Computed values

At the r2SCAN ΔSCF on r2SCAN+rVV10 geometries level, a surface Zr atom (bonded to 6 O; 1.9 Å below the adsorbate-free surface's top heavy atom) beside the adsorbed product of the step O-H* + (O)2Zr(NMe2)2* → (O)3Zr(NMe2)* + HNMe2 (earlier: Zr(NMe2)4 binds at O-H and loses NMe2 as HNMe2, then the grafted group loses NMe2 as HNMe2 to another O-H) on OH-terminated m-ZrO₂(1̄11) (4.5 bridging OH nm⁻²) (coverage 0.75 per nm²) (remark: its lab check passed, but had no case like this; its calibration, in a metal, may not carry over; the product may have lower forms; less sure for a transition metal in a compound) shows a Zr 3d5/2 binding energy (referenced to the vacuum level of the adsorbate-free surface, calibrated to one measured line) of 186.04 eV.